First-principles data

## SnPtGe (F-43m)
r²SCAN results
atomic volume: 20 Å^3/atom

## tetracobalt nitride (Co₄N) (Pm-3m), +3% biaxial strain in the (111) plane
r²SCAN results
atomic volume: 10 Å^3/atom

## wurtzite BeS (P63mc), +1% biaxial strain in the (0001) plane
GGA-PBEsol results
atomic volume: 14 Å^3/atom

## ZrTaMo2Ge2 (P4mm)
GGA-PBEsol results
atomic volume: 17 Å^3/atom

## Li₂PdSb (F-43m)
HSEsol results
atomic volume: 15 Å^3/atom

## Al₃PO₇ (R3m)
DFT-LDA results
atomic volume: 10 Å^3/atom

## Ta₂Nb₄AsP₅ (Cm)
SevenNet-0 (machine-learned potential) results
atomic volume: 16 Å^3/atom

## YCoF6 (R-3)
r²SCAN results
remark: doubtful: two programs disagree under PBEsol
atomic volume: 15 Å^3/atom

## LaCo₂Ge₂ (I4/mmm)
HSEsol results
atomic volume: 16 Å^3/atom

## Ga₂S₂Te (Cc), +1.5% uniaxial strain along [100]
r²SCAN+SOC results
atomic volume: 26 Å^3/atom

## InSbS3 (Cmc21), +2.4% uniaxial strain along [010]
PBEsol+D3(BJ) results
atomic volume: 23 Å^3/atom

## AsInO₃ (Pna2₁)
GGA-PBEsol results
atomic volume: 13 Å^3/atom